First-principles data

At the r2SCAN on r2SCAN+rVV10 geometries level, reacted SiHCl3 (split into Cl2Si (on Ru), H (on Ru) and Cl (on Ru)) on clean Ru(0001) surface (coverage 0.99 per nm²) (remark: other products may be lower) shows a work function with the adsorbate of 5.17 eV.